DFT results

## Au on amorphous SiO2
r²SCAN results
remark: a learned potential made the glass
effective work function: 4.896 eV
work function of the parted electrode: 5.151 eV
unrelaxed work of separation: 0.060 J/m²